Computed values

Crystal, Space group, Theory, Remark, Electron effective mass m* [m0]
CsC4N3, P-1, PBEsol, -, 4.00
InAl5As4P2, P3m1, PBEsol, -, 0.39
Sr2PtH4, I4/mmm, r2SCAN+D3(BJ), -, 0.39
TlHCl, I4/mmm, PBEsol, -, 0.56
Rb2ThPbSeS3, Pm, r2SCAN+SOC, -, 0.82
AlGaO2Cl2, Pmm2, r2SCAN+D3(BJ), -, 0.44
InAl5N4P2, R3, PBEsol, -, 0.25
SrCaMo2O8, I-4, SG4, -, 2.65
Cs3Rb5S4, Pm, r2SCAN, -, 0.34
Fr2LuAgI5Br, I4mm, PBEsol, -, 0.22
NaAlS2, R-3m, AM05, -, 0.24
In2GaAl3P6, P31m, TASK, -, 0.33
Fr2K2OI2, I4/mmm, optPBE-vdW, -, 0.30
Ca2MgTe3, P-3m1, PBEsol, -, 0.37
Au3TaSeTe3, R3m, vdW-DF3-opt1, -, 0.27
Cd2Pb2STe3, P3m1, PBEsol, doubtful, 0.22
Cs2AuSb, Cmcm, LAK, -, 0.63
YSi2NbO8, I-4, SCAN+rVV10, doubtful, 5.51
Rb4OSe, P4/mmm, r2SCAN+D4, -, 0.36
Sc2InY3N6, P-3m1, GAM, -, 0.33
K2NaAs, F-43m, mTASK, -, 0.32
KIBr2, P63/mmc, r2SCAN, -, 0.72
Ge3Ga3Sb3SeS2, P31m, r2SCAN+D3(BJ)-ATM, -, 0.23
BaBi, P-6m2, MVS, -, 0.11
AgAlSnTe4, I-4, LDA, -, 0.38
Al7As4Sb3, R3m, M11-L, -, 0.18
LiScAuGa, F-43m, MGGAC, -, 0.79
Ag2SiSe3, C2/c, r2SCAN, -, 0.11
KLuIn2Br6, R3, PBEsol, -, 0.95
YSc2In3TeS5, Cm, PBEsol, -, 0.73
SrLaZnNbO6, P1, r2SCAN, doubtful, 2.60
MgZn5Se6, Pmm2, PBEsol, -, 0.11